DFT results

1. amorphous Si0.8Nb0.2O1.8N0.2 on GaN: r2SCAN with hybrid band edges (remark: a learned potential made the glass) Ev(GaN) - Ev(Si0.8Nb0.2O1.8N0.2) 1.197 eV